formula	space group	method	tuned SR EXX fraction [%]	spread of the Wannier function used for tuning [Å²]
RbPO₃ (rubidium metaphosphate)	No. 63	an optimally tuned hybrid (PBE-based)	36.0	1.75